Computed values

| formula | symmetry | case | method | remark | substitution energy [eV] |
|---|---|---|---|---|---|
| PbTl2OsO6 | No. 148 | Zn_Tl defect, 1-in-6 replacement | PBEsol | doubtful | -0.54 |
| AlB2-type ScB2 | No. 191 | Zn_Sc defect, 1-in-8 replacement | LDA | doubtful: it includes the strain energy of another functional's geometry | 3.66 |